First-principles data

GFN1-xTB (tight binding) gives zinc-blende AlP (F-43m, cubic) (strained +3% in shear between [110] and [001]) an energy relative to the unstrained cell of 2.924 meV/atom and a shear stress of 1.467 GPa.